Calculated properties

At the harmonic transition-state theory on rev-vdW-DF2 level, the elementary step CCHCHCHCC* + * → CHCHCHC* + C2* on Al-terminated Al<sub>3</sub>Ti(110) (remark: this method missed its lab check on barriers; the barrier may be too low, as DFT didn't follow the whole path) shows a log₁₀ of the forward rate constant k<sub>f</sub> (s⁻¹) at 200 °C of 3.0, a log₁₀ of the forward rate constant k<sub>f</sub> (s⁻¹) at 300 °C of 4.8, a log₁₀ of the forward rate constant k<sub>f</sub> (s⁻¹) at 400 °C of 6.1 and a lg(k<sub>rev</sub>/s⁻¹) at 300 °C, site-normalised, unit coverages of 3.9.
At the harmonic transition-state theory on optB88-vdW//rev-vdW-DF2 level, scission of surface-bound CH<sub>3</sub>NH<sub>2</sub> into surface-bound CH<sub>3</sub> and NH<sub>2</sub> on the Al/Sc termination of Al<sub>3</sub>Sc(111) (remark: the same calculation in rev-vdW-DF2 missed its lab check on barriers) shows a log₁₀ of the forward rate constant k<sub>f</sub> (s⁻¹) at 200 °C of -4.5, a log₁₀ of the forward rate constant k<sub>f</sub> (s⁻¹) at 300 °C of -1.4, a log₁₀ of the forward rate constant k<sub>f</sub> (s⁻¹) at 400 °C of 0.9, a lg(k<sub>rev</sub>/s⁻¹) at 300 °C, site-normalised, unit coverages of -7.7 and a log10 of the reactive sticking coefficient at 300 °C of -7.8.
According to harmonic transition-state theory on rev-vdW-DF2, cyclo[C(CHCH)CCHCHCH]* + O* → cyclo[C(CCH)CCHCHCH]* + OH* on Rh(211) (remark: this method missed its lab check on barriers) has a 200 °C forward rate constant per site at unit coverages, log10(k/s⁻¹) of 0.6, a 300 °C forward rate constant per site at unit coverages, log10(k/s⁻¹) of 2.9, a 400 °C forward rate constant per site at unit coverages, log10(k/s⁻¹) of 4.5 and a lg(k<sub>rev</sub>/s⁻¹) at 300 °C, site-normalised, unit coverages of -0.2.
At the harmonic transition-state theory on rev-vdW-DF2 level, the conversion of adsorbed CH<sub>3</sub>C(O)CHC(O)CHO and adsorbed oxygen into adsorbed CH<sub>3</sub>C(O)CHC(O)CO and adsorbed OH on Cu(111) (remark: this method missed its lab check on barriers; the barrier may be too low, as DFT didn't follow the whole path) shows a 200 °C forward rate constant per site at unit coverages, log10(k/s⁻¹) of 5.5, a 300 °C forward rate constant per site at unit coverages, log10(k/s⁻¹) of 7.1, a 400 °C forward rate constant per site at unit coverages, log10(k/s⁻¹) of 8.2 and a lg(k<sub>rev</sub>/s⁻¹) at 300 °C, site-normalised, unit coverages of 4.6.
At the harmonic transition-state theory on optB88-vdW//rev-vdW-DF2 level, the loss of one H atom from adsorbed CH₂CNHC to the Co(0001) surface, leaving CH₂CNC* and H* (remark: the same calculation in rev-vdW-DF2 missed its lab check on barriers) shows a log₁₀ of the forward rate constant k<sub>f</sub> (s⁻¹) at 200 °C of 2.2, a log₁₀ of the forward rate constant k<sub>f</sub> (s⁻¹) at 300 °C of 4.2, a log₁₀ of the forward rate constant k<sub>f</sub> (s⁻¹) at 400 °C of 5.5 and a lg(k<sub>rev</sub>/s⁻¹) at 300 °C, site-normalised, unit coverages of 2.9.
According to harmonic transition-state theory on rev-vdW-DF2, *BOH → *OH + *B over Mo(111) (remark: this method missed its lab check on barriers) has a log₁₀ of the forward rate constant k<sub>f</sub> (s⁻¹) at 200 °C of 6.6, a log₁₀ of the forward rate constant k<sub>f</sub> (s⁻¹) at 300 °C of 7.8, a log₁₀ of the forward rate constant k<sub>f</sub> (s⁻¹) at 400 °C of 8.6 and a lg(k<sub>rev</sub>/s⁻¹) at 300 °C, site-normalised, unit coverages of 6.6.
According to harmonic transition-state theory on rev-vdW-DF2, the surface reaction CH<sub>2</sub>CHCH_ads → CHCHCH_ads + H_ads on CoSi<sub>2</sub>(110), Co/Si termination (remark: this method missed its lab check on barriers) has a log₁₀ of the forward rate constant k<sub>f</sub> (s⁻¹) at 200 °C of 5.2, a log₁₀ of the forward rate constant k<sub>f</sub> (s⁻¹) at 300 °C of 6.7, a log₁₀ of the forward rate constant k<sub>f</sub> (s⁻¹) at 400 °C of 7.7 and a lg(k<sub>rev</sub>/s⁻¹) at 300 °C, site-normalised, unit coverages of 2.9.
At the harmonic transition-state theory on RPBE//rev-vdW-DF2 level, the reaction Al(C2H5)(Cp)* → Al(C2H5)* + (Cp)* on Al-terminated Al3Ta(110) (remark: the saddle has no imaginary mode on a rigid slab) shows a log₁₀ of the forward rate constant k<sub>f</sub> (s⁻¹) at 200 °C of 10.8, a log₁₀ of the forward rate constant k<sub>f</sub> (s⁻¹) at 300 °C of 11.1, a log₁₀ of the forward rate constant k<sub>f</sub> (s⁻¹) at 400 °C of 11.3 and a lg(k<sub>rev</sub>/s⁻¹) at 300 °C, site-normalised, unit coverages of 9.4.
At the harmonic transition-state theory on optB88-vdW//rev-vdW-DF2 level, the dissociation of CHOH* into COH* and H* on Si-terminated hexagonal MoSi<sub>2</sub>(10-11) (remark: the same calculation in rev-vdW-DF2 missed its lab check on barriers; the barrier may be too low, as DFT didn't follow the whole path) shows a log₁₀ of the forward rate constant k<sub>f</sub> (s⁻¹) at 200 °C of 6.0, a log₁₀ of the forward rate constant k<sub>f</sub> (s⁻¹) at 300 °C of 7.3, a log₁₀ of the forward rate constant k<sub>f</sub> (s⁻¹) at 400 °C of 8.2 and a lg(k<sub>rev</sub>/s⁻¹) at 300 °C, site-normalised, unit coverages of 7.2.
At the harmonic transition-state theory on RPBE//rev-vdW-DF2 level, the surface reaction NH<sub>2</sub>CH<sub>2</sub>CH<sub>2</sub>NH_ads → NH<sub>2</sub>CH<sub>2</sub>CH<sub>2</sub>N_ads + H_ads on NiAl(110), Al/Ni termination shows a log₁₀ of the forward rate constant k<sub>f</sub> (s⁻¹) at 200 °C of 3.8, a log₁₀ of the forward rate constant k<sub>f</sub> (s⁻¹) at 300 °C of 5.5, a log₁₀ of the forward rate constant k<sub>f</sub> (s⁻¹) at 400 °C of 6.7 and a lg(k<sub>rev</sub>/s⁻¹) at 300 °C, site-normalised, unit coverages of 3.6.
According to harmonic transition-state theory on RPBE//rev-vdW-DF2, the reaction Al(N(CH3)2)(acac)* → Al(acac)* + N(CH3)2* on Al/Co-terminated CoAl(110) (acac: acetylacetonate) has a log₁₀ of the forward rate constant k<sub>f</sub> (s⁻¹) at 200 °C of 2.5, a log₁₀ of the forward rate constant k<sub>f</sub> (s⁻¹) at 300 °C of 4.3, a log₁₀ of the forward rate constant k<sub>f</sub> (s⁻¹) at 400 °C of 5.6 and a lg(k<sub>rev</sub>/s⁻¹) at 300 °C, site-normalised, unit coverages of 7.1.
According to harmonic transition-state theory on optB88-vdW//rev-vdW-DF2, the reaction Al(CH2CHCH2)I* → Al(CH2CHCH2)* + I* on Al/Rh-terminated RhAl(110) (remark: the same calculation in rev-vdW-DF2 missed its lab check on barriers; DFT didn't follow the whole path) has a log₁₀ of the forward rate constant k<sub>f</sub> (s⁻¹) at 200 °C of 12.0, a log₁₀ of the forward rate constant k<sub>f</sub> (s⁻¹) at 300 °C of 12.1, a log₁₀ of the forward rate constant k<sub>f</sub> (s⁻¹) at 400 °C of 12.2 and a lg(k<sub>rev</sub>/s⁻¹) at 300 °C, site-normalised, unit coverages of 8.7.
At the harmonic transition-state theory on optB88-vdW//rev-vdW-DF2 level, the carbon-depositing step CC(O)O* → CO<sub>2</sub>* + C* on the (10-15) face of ruthenium (remark: the same calculation in rev-vdW-DF2 missed its lab check on barriers) shows a log₁₀ of the forward rate constant k<sub>f</sub> (s⁻¹) at 200 °C of 2.5, a log₁₀ of the forward rate constant k<sub>f</sub> (s⁻¹) at 300 °C of 4.5, a log₁₀ of the forward rate constant k<sub>f</sub> (s⁻¹) at 400 °C of 5.9 and a lg(k<sub>rev</sub>/s⁻¹) at 300 °C, site-normalised, unit coverages of 4.7.
According to harmonic transition-state theory on optB88-vdW//rev-vdW-DF2, formation of cyclo[CCH<sub>2</sub>CH<sub>2</sub>CCHCH<sub>2</sub>CH<sub>2</sub>CH]* and H* from cyclo[CCH<sub>2</sub>CH<sub>2</sub>CHCHCH<sub>2</sub>CH<sub>2</sub>CH]* on the Ir(211) facet (remark: the same calculation in rev-vdW-DF2 missed its lab check on barriers) has a log₁₀ of the forward rate constant k<sub>f</sub> (s⁻¹) at 200 °C of 10.6, a log₁₀ of the forward rate constant k<sub>f</sub> (s⁻¹) at 300 °C of 11.0, a log₁₀ of the forward rate constant k<sub>f</sub> (s⁻¹) at 400 °C of 11.3 and a lg(k<sub>rev</sub>/s⁻¹) at 300 °C, site-normalised, unit coverages of 7.3.
According to harmonic transition-state theory on optB88-vdW//rev-vdW-DF2, the reaction Mo((CH3)3CNH)(NH)* → Mo((CH3)3CNH)N* + H* on Mo/N-terminated β-Mo2N(001) (remark: the same calculation in rev-vdW-DF2 missed its lab check on barriers) has a log₁₀ of the forward rate constant k<sub>f</sub> (s⁻¹) at 200 °C of 1.2, a log₁₀ of the forward rate constant k<sub>f</sub> (s⁻¹) at 300 °C of 3.3, a log₁₀ of the forward rate constant k<sub>f</sub> (s⁻¹) at 400 °C of 4.8 and a lg(k<sub>rev</sub>/s⁻¹) at 300 °C, site-normalised, unit coverages of 4.0.
According to harmonic transition-state theory on RPBE//rev-vdW-DF2, splitting of chemisorbed SiClI into adsorbed SiCl and an iodine adatom on Si-terminated NbSi<sub>2</sub>(10-12) (remark: the saddle has no imaginary mode on a rigid slab; the surface itself rearranges) has a log₁₀ of the forward rate constant k<sub>f</sub> (s⁻¹) at 200 °C of 11.3, a log₁₀ of the forward rate constant k<sub>f</sub> (s⁻¹) at 300 °C of 11.5, a log₁₀ of the forward rate constant k<sub>f</sub> (s⁻¹) at 400 °C of 11.6 and a lg(k<sub>rev</sub>/s⁻¹) at 300 °C, site-normalised, unit coverages of 3.5.
At the harmonic transition-state theory on rev-vdW-DF2 level, the SiF<sub>2</sub>N(CH<sub>3</sub>)<sub>2</sub>* → SiFN(CH<sub>3</sub>)<sub>2</sub>* + F* step on the Ni-terminated δ-Ni<sub>2</sub>Si(100) slab (axes b < a < c) (remark: this method missed its lab check on barriers) shows a log₁₀ of the forward rate constant k<sub>f</sub> (s⁻¹) at 200 °C of 1.8, a log₁₀ of the forward rate constant k<sub>f</sub> (s⁻¹) at 300 °C of 3.7, a log₁₀ of the forward rate constant k<sub>f</sub> (s⁻¹) at 400 °C of 5.0 and a lg(k<sub>rev</sub>/s⁻¹) at 300 °C, site-normalised, unit coverages of 9.3.
At the harmonic transition-state theory on rev-vdW-DF2 level, dissociation of cyclo[CH(SiH<sub>2</sub>)CHCHCHCH]* into cyclo[CH(SiH)CHCHCHCH]* and H* on the Ru/Si-terminated (110) slab of CsCl-type RuSi (remark: this method missed its lab check on barriers) shows a log₁₀ of the forward rate constant k<sub>f</sub> (s⁻¹) at 200 °C of 8.8, a log₁₀ of the forward rate constant k<sub>f</sub> (s⁻¹) at 300 °C of 9.7, a log₁₀ of the forward rate constant k<sub>f</sub> (s⁻¹) at 400 °C of 10.3 and a lg(k<sub>rev</sub>/s⁻¹) at 300 °C, site-normalised, unit coverages of 10.4.
At the harmonic transition-state theory on RPBE//rev-vdW-DF2 level, the reaction Ta(NH3)F4* → TaF4* + NH3* on N-terminated ε-TaN(10-11) (remark: the barrier may be too low, as DFT didn't follow the whole path) shows a log₁₀ of the forward rate constant k<sub>f</sub> (s⁻¹) at 200 °C of 5.4, a log₁₀ of the forward rate constant k<sub>f</sub> (s⁻¹) at 300 °C of 6.6, a log₁₀ of the forward rate constant k<sub>f</sub> (s⁻¹) at 400 °C of 7.5 and a lg(k<sub>rev</sub>/s⁻¹) at 300 °C, site-normalised, unit coverages of 2.4.
According to harmonic transition-state theory on RPBE//rev-vdW-DF2, the reaction Ti(cyclo[CCHCHCHCH])Cl3* → TiCl3* + cyclo[CCHCHCHCH]* on Si-terminated C54-TiSi2(111) has a log₁₀ of the forward rate constant k<sub>f</sub> (s⁻¹) at 200 °C of -3.6, a log₁₀ of the forward rate constant k<sub>f</sub> (s⁻¹) at 300 °C of -0.7 and a log₁₀ of the forward rate constant k<sub>f</sub> (s⁻¹) at 400 °C of 1.3.
According to harmonic transition-state theory on rev-vdW-DF2, the reaction Al(N(CH3)2)* + H* → Al* + HN(CH3)2* on Al-terminated RuAl(100) (remark: this method missed its lab check on barriers) has a 200 °C forward rate constant per site at unit coverages, log10(k/s⁻¹) of -4.0, a 300 °C forward rate constant per site at unit coverages, log10(k/s⁻¹) of -0.8, a 400 °C forward rate constant per site at unit coverages, log10(k/s⁻¹) of 1.4 and a lg(k<sub>rev</sub>/s⁻¹) at 300 °C, site-normalised, unit coverages of 4.9.
At the harmonic transition-state theory on RPBE//rev-vdW-DF2 level, H elimination from adsorbed cyclo[CH<sub>2</sub>CH<sub>2</sub>CH<sub>2</sub>CH<sub>2</sub>CHCH] to adsorbed cyclo[CH<sub>2</sub>CH<sub>2</sub>CH<sub>2</sub>CHCHCH] plus adsorbed H on the Si-terminated Mo<sub>3</sub>Si(110) surface (remark: the reactant is unbound in this method, so this means little) shows a log₁₀ of the forward rate constant k<sub>f</sub> (s⁻¹) at 200 °C of 4.1, a log₁₀ of the forward rate constant k<sub>f</sub> (s⁻¹) at 300 °C of 5.4 and a log₁₀ of the forward rate constant k<sub>f</sub> (s⁻¹) at 400 °C of 6.3.
According to harmonic transition-state theory on r2SCAN+rVV10//rev-vdW-DF2, the reaction cyclo[C(CH2CH3)(SiCl3)CHCHCHCH]* → (EtCp)* + SiCl3* on Ni/Si-terminated NiSi(111) (remark: the same calculation in rev-vdW-DF2 missed its lab check on barriers; a lower path, on which other bonds change too, may exist) has a log₁₀ of the forward rate constant k<sub>f</sub> (s⁻¹) at 200 °C of -8.2, a log₁₀ of the forward rate constant k<sub>f</sub> (s⁻¹) at 300 °C of -4.0, a log₁₀ of the forward rate constant k<sub>f</sub> (s⁻¹) at 400 °C of -1.1, a lg(k<sub>rev</sub>/s⁻¹) at 300 °C, site-normalised, unit coverages of -16.4 and a log10 of the reactive sticking coefficient at 300 °C of -6.1.
According to harmonic transition-state theory on r2SCAN+rVV10//rev-vdW-DF2, the reaction CHC* → CH* + C* on Al-terminated θ-CuAl2(001) (remark: the same calculation in rev-vdW-DF2 missed its lab check on barriers; the surface itself rearranges) has a log₁₀ of the forward rate constant k<sub>f</sub> (s⁻¹) at 200 °C of 3.9, a log₁₀ of the forward rate constant k<sub>f</sub> (s⁻¹) at 300 °C of 5.5 and a log₁₀ of the forward rate constant k<sub>f</sub> (s⁻¹) at 400 °C of 6.7.